Calculated properties

formula, case, functional, remark, "ΔE_B(N 1s) relative to the perfect crystal (initial state, mean of 3 atoms 2.5 Å from the defect centre) [eV]", "ΔE_B(N 1s) relative to the perfect crystal (initial state, mean of 2 atoms 3.8 Å from the defect centre) [eV]", "ΔE_B(N 1s) relative to the perfect crystal (initial state, mean of 2 atoms 4.0 Å from the defect centre) [eV]"
GaN, "F_N–Li_Ga center, charge 0", r2SCAN, such values missed their lab check, -1.12, 0.34, 0.34